At the r2SCAN level, TaVMn2Fe2Ge2 (space group P-4m2) shows an average imaginary part of the interband relative permittivity (800–2500 nm) of 36. According to r2SCAN, Hf$_4$InGaC$_2$ (space group P$\bar{6}$m2, No. 187) has an average imaginary part of the interband relative permittivity (800–2500 nm) of 20. At the r2SCAN level, ditantalum carbide (Ta$_2$C) (space group Pnnm, No. 58) shows an average imaginary part of the interband relative permittivity (800–2500 nm) of 33. At the r2SCAN level, Sc$_2$SnSe (space group Pmmn, No. 59) shows an average imaginary part of the interband relative permittivity (800–2500 nm) of 22. According to r2SCAN, VZnGa (space group P4/nmm) has an average imaginary part of the interband relative permittivity (800–2500 nm) of 27. According to r2SCAN, TiTa2Cr (space group P4/mmm) has an average imaginary part of the interband relative permittivity (800–2500 nm) of 27. At the r2SCAN level, Mg$_2$Pd$_2$Zn$_{15}$ (space group R$\bar{3}$m, No. 166) shows an average imaginary part of the interband relative permittivity (800–2500 nm) of 80. At the r2SCAN+rVV10 level, InZrTe2 (space group P-3m1) shows an average imaginary part of the interband relative permittivity (800–2500 nm) of 11. At the r2SCAN level, Nb$_2$AlB$_6$ (space group P6/mmm, No. 191) shows an average imaginary part of the interband relative permittivity (800–2500 nm) of 33. At the r2SCAN level, Sc$_5$CoAu$_2$ (space group Pbam, No. 55) shows an average imaginary part of the interband relative permittivity (800–2500 nm) of 34. At the r2SCAN level, BaZn2In9 (space group P6/mmm) shows an average imaginary part of the interband relative permittivity (800–2500 nm) of 71. At the r2SCAN level, WCo2Ni (space group I4/mmm) shows an average imaginary part of the interband relative permittivity (800–2500 nm) of 43.